Simulation summary

- perovskite BaZrO₃ supercell of 8 formula units with 2 Zr replaced by Ga and 1 O removed, lowest-energy configuration found, zero stress, Amm2, pseudocubic axes a ≤ b ≤ c: PBEsol (remark: the same calculation in r2SCAN+rVV10 missed its lab check) frequency of the soft mode polarized along a 122 cm-1, frequency of the soft mode polarized along b 122 cm-1, soft-mode wavenumber along c 106 cm-1, relative contribution of the soft mode to the lattice dielectric constant along a 0.14, relative contribution of the soft mode to the lattice dielectric constant along b 0.14, proportion of the ionic dielectric response along c arising from the soft phonon 0.53
- hydroxylated α-cristobalite SiO₂(101) (single silanols, 4.9 OH/nm²), band of the O-H stretch of weakly hydrogen-bonded OH bonded to B (one mode per cell) at the reacting site before the step B-O-H* + HfCl4 → B-O-HfCl3* + HCl (earlier: BCl3 binds at O-H and loses Cl as HCl, then H2O replaces the grafted group's Cl with OH, releasing HCl (twice)), A_cell = 1.6 nm²: r2SCAN+rVV10 avg. bond length (stretching bonds) 0.967 Å, Cartesian interatomic force constant along the bond 47.1 eV/Å², hydrogen-bonded H···O separation 2.39 Å
- diamond cubic elemental silicon, (V_Si–Te_Si) defect complex, charge 0, spin 1, about C3v symmetry, nucleus: Si with 3 Si at 2.35 to 2.37 Å, with the most spin, mean of 3 alike: HSE06 (remark: the ground state is unsure) site spin magnetisation (Voronoi-cell integration) 0.371 electrons, s contribution to the site's PAW-sphere spin magnetisation 0.046 electrons, atomic p spin population ρ_p (PAW sphere) 0.116 electrons, integrated d spin density inside the atomic PAW sphere 0.001 electrons
- zinc-blende carborundum, Na_C, +2 charge state, 1 unpaired spin, Na displaced from the lattice site on relaxation, without phonon-carrier scattering: r2SCAN + T-matrix and Boltzmann transport (remark: this method missed its lab check on dopants that give free carriers; the defect's scattering is probably a little low; leaves out scattering by the defect's spin or reorientation; rough, as an atom is too loosely held to be harmonic) concentration of defects at which the phonon thermal conductivity at 300 K falls by 10% 2.1e+18 cm^-3, concentration of defects at which the phonon thermal conductivity at 300 K falls by 50% 3.2e+19 cm^-3
- zinc-blende GaAs (space group F-43m), N on As's site next to Si on As's site, charge -1, Cs symmetry, local vibrational mode: the 5th highest of 6, mainly a stretch of Ga-Si: r2SCAN harmonic frequency ω 376 cm-1, wavenumber ν̃ in the harmonic approximation (Si-30 replacing Si-28 on the defect's Si site) 367 cm-1
- amorphous oxide of In and Ga in the atomic ratio 1:2, Ga atom (bonded to 4 O; 3.90 Å from the defect) at interstitial H (charge +1; as a hydroxyl; nearest metals Ga at 2.5 Å, Ga at 2.6 Å, Ga at 2.8 Å, Ga at 2.9 Å and In at 3.1 Å): r2SCAN (remark: not checked against measurements; a learned potential made the glass; includes a lasting rearrangement of the glass; without the cell's charged background, about 0.2 eV higher per unit of positive charge; with the core hole its sign may differ) initial-state chemical shift of the Ga 1s binding energy from its mean in the defect-free film 0.00 eV, defect-induced initial-state shift in the Ga 1s binding energy of the same atom -0.14 eV
- wurtzite ZnO (space group P63mc), Cu on Zn's site next to Na on Zn's site, charge -1, Cs symmetry, atom: the defect's Na, with 4 O as neighbours: r2SCAN largest eigenvalue of the on-site force-constant matrix (all other atoms held fixed) 6.71 eV/Å², intermediate principal value of the onsite force-constant tensor Φ_ii (all other atoms clamped) 6.49 eV/Å², self-force constant along the softest principal axis with the rest of the lattice frozen 6.27 eV/Å²
- tetragonal germanium oxide, Rh_Ge, +1 charge state, total spin 1, close to D2h: PBEsol on HSE06 geometries N↑ − N↓ summed over all Ge atoms 0.00 electrons, N↑ − N↓ summed over all O atoms 1.09 electrons, N↑ − N↓ summed over all Rh atoms 0.91 electrons
- bare Ru(0001), one impact of a neutral 75 eV Ar atom, incident along the normal, on a line that passes 0.77 Å from Ru at the top and 1.30 Å from Ru 2.0 Å below the top, slab at 0 K, depths below the host's highest atom, negative above it: r2SCAN molecular dynamics (remark: one trajectory, not a mean) E_kin,slab(t = 19.6 fs) 15.30 eV, E_kin,slab(t = 25 fs) 26.81 eV, E_kin,slab(t = 42.8 fs) 41.14 eV, E_kin,slab(t = 59.3 fs) 31.52 eV, E_kin,slab(t = 74.7 fs) 32.58 eV, E_kin,slab(t = 89.9 fs) 19.96 eV
- beta-gallia, (Cl_O–Ca_Ga) defect complex, charge +1, spin 1/2, on the O site with 3 Ga at a mean 1.91 Å and the Ga site with 6 O at a mean 2.00 Å, about C1 symmetry, nucleus: O with 3 Ga at 1.83 to 1.95 Å, 2.97 Å from the atom with the most spin: r2SCAN on HSE06 geometries ¹⁷O NQCC 4.13 MHz, site spin magnetisation (Voronoi-cell integration) 0.049 electrons
- bare hexagonal La2O3(0001), ordered monolayer of C6H6O (R-OH → RO* + H*, R = phenyl, H* on a surface anion), 2.99 molecules per nm², 2 per cell: r2SCAN+rVV10 on rev-vdW-DF2 geometries (remark: this kind of calculation missed its lab check; such changes were mostly too negative; includes a rearrangement of the surface) ΔWF upon coating (vacuum-level offset, band bending not included) -0.47 eV
- gas-phase conversion of Ti(CH₃CH(CH₃)O)4 to Ti(CH₃CH(CH₃)O)3(SiH₃) by Si₂H₆ with elimination of SiH₃OCH(CH₃)₂: transition-state theory with Eckart tunneling on ωB97M-V//ωB97X-D3(BJ) (remark: not checked against measurements) log10 of the reaction efficiency k/k_coll at 100 °C in the high-pressure limit -20.5, log10 of the reaction efficiency k/k_coll at 200 °C in the high-pressure limit -17.6, log10 of the reaction efficiency k/k_coll at 300 °C in the high-pressure limit -15.6, log10 of the reaction efficiency k/k_coll at 400 °C in the high-pressure limit -14.3
- a Ge dangling bond (backed by two Si and one Ge) near the interface of SiO2 on relaxed Si0.25Ge0.75(001), 0.9 Å into the Si0.25Ge0.75 from interface 1, total charge 0, reaction: Ge-H + HF → Ge-F + H2: HISS (remark: one path at one site in one model; an end point may not be fully relaxed; not checked against measurements) initial-state energy relative to the isolated neutral passivated site and gas-phase HF -0.15 eV, transition-state energy relative to the isolated neutral passivated site and gas-phase HF 1.88 eV, final-state energy relative to the isolated neutral passivated site and gas-phase HF 0.80 eV, reaction energy at infinite separation of reactants and products -0.19 eV
- non-crystalline In–Ga–Zn oxide with [In]:[Ga]:[Zn] = 4:2:3, O atom (bonded to 1 In, 1 Ga and 1 Zn; 3.92 Å from the defect) at an O vacancy holding two H (charge 0; as two H on metals; the missing O was bonded to 1 In, 1 Ga and 2 Zn; nearest metals Ga at 1.6 Å, Zn at 1.9 Å, In at 2.5 Å, Zn at 2.7 Å and Zn at 3.4 Å): HSE06 on r2SCAN geometries (remark: such values missed their lab check; a learned potential made the glass) oxygen-17 quadrupolar coupling C_Q -4.83 MHz
- the reaction CH3CHCH2* → CH3CHCH* + H* on Si-terminated CoSi2(111) precovered with 16.1 Si per nm², 1.12 nm² cell: optB88-vdW//rev-vdW-DF2 (remark: not checked against measurements) reaction energy at infinite separation of the adsorbed species 0.26 eV
- atomic nitrogen occupying a subsurface interstice of aluminum/ruthenium-terminated RuAl(110), N adlayer at 5.3 at./nm² (4 at./cell), most weakly held atom buried at its energetically preferred site 2.15–4.3 Å down, rest of the layer still on the surface: r2SCAN+rVV10 on rescaled rev-vdW-DF2 geometries (remark: the same calculation in rev-vdW-DF2 missed its lab check on pure metals; the slab may have a lower magnetic state) relative energy vs. surface N 0.85 eV
- tantalum heminitride (Ta₂N) (space group P3̄1m), Pt_N, most stable of the symmetry-inequivalent sites, chemical-potential limits from the pure elements or the onset of spontaneous vacancies, other compounds neglected: PBEsol on r2SCAN geometries (remark: not checked against measurements) defect formation energy of dissolved Pt, Ta-rich chemical potentials, bulk Pt reference 4.56 eV, defect formation energy of dissolved Pt, N-rich chemical potentials, bulk Pt reference 7.74 eV
- C₂H₂* → CHC* + H* step on the (101) face of Al/Cu-terminated θ-CuAl₂: rev-vdW-DF2 (remark: this method missed its lab check) forward activation barrier from the adsorbed reactant 1.78 eV, transition-state energy relative to the gas-phase reactant -0.23 eV
- individual V atom on an uncovered AlN(101̄0) substrate: transition-state theory on rev-vdW-DF2 with r2SCAN+rVV10's prefactor (remark: the same calculation in r2SCAN+rVV10 missed its lab check on barriers; assumes that the spin changes freely along the path; the prefactor is assumed, and may be tenfold off) single-path hopping rate in the most favorable direction at 25 °C 31 s⁻¹, single-path hopping rate in the most favorable direction at 100 °C 7200 s⁻¹, single-path hopping rate in the most favorable direction at 250 °C 3.5e+06 s⁻¹, single-path hopping rate in the most favorable direction at 400 °C 1.1e+08 s⁻¹
- amorphous oxide of Ga and Zn in the atomic ratio 1:5, O atom (neighbours Ga at 1.92 Å (which has 4 O), Zn at 1.93 Å (4 O), Zn at 2.10 Å (4 O), Zn at 2.13 Å (4 O)), pristine, quenched model 5, 1 eV broadening, energies calibrated against the measured ZnO peak: r2SCAN with a full core hole (remark: such values missed their lab check; a learned potential made the glass) onset energy of the oxygen K-edge NEXAFS spectrum at the 0.25 Mb level 532.22 eV, intensity-weighted mean energy of the O K-edge absorption (528–548 eV) 538.50 eV, energy of the 1st of 3 peaks in the oxygen K-edge X-ray absorption spectrum 533.8 eV, energy of the 2nd of 3 maxima in the oxygen K-edge X-ray absorption spectrum 535.7 eV, O K-edge photoabsorption peak location (no. 3 of 3) 541.9 eV
- amorphous In₂O₃, O atom (bonded to 4 In at 2.20 to 2.34 Å), undefected host, quenched structure no. 6: r2SCAN (remark: such values missed their lab check; a learned potential made the glass) oxygen-17 quadrupolar coupling C_Q -1.04 MHz, η (EFG) 0.56
- O vacancy plus H close to the interface between amorphous HfO₂ and a WS₂ monolayer, distance from interface 1 into the amorphous HfO₂: 1.1 Å: HSE06+D3(BJ) (remark: one site in one model; the defect moves or rebonds away from this site; a lower structure may be missing; not checked against measurements) binding energy (positive if bound) relative to interstitial H 5.6 Å into the amorphous HfO2 (Fermi level at the CBM of monolayer WS2) -0.01 eV
- Pca2₁ ZrO₂ with 6.25% Sn on the cation sites, (111) film, in-plane biaxial strain +2%, a single quasi-random Zr₃₀Sn₂O₆₄ configuration: r2SCAN+rVV10 crystallographic density 5.977 g cm⁻³, effective infrared-active mode frequency 284 cm-1
- clean rutile TiO₂ (110) surface, ordered monolayer of the carboxylic acid C5H10O2 (R-COOH → RCOO* + H*, R = butyl, H* on a surface anion), molecular coverage 5.23 nm⁻², 2 per periodic cell: rev-vdW-DF2 (remark: this kind of calculation missed its lab check; sensitive to the slab's thickness; not every molecule is bonded to the surface; protons moved, so the layer isn't quite the equation's product) ML thickness (top atom of uncoated substrate to top atom of film, leaving out H) 6.7 Å